At the GFN1-xTB (tight binding) level, SnSiGe2 (Cm) shows an energy of mixing from SnSi3 and SnGe3 in the R3m structure of -76.88 meV/atom.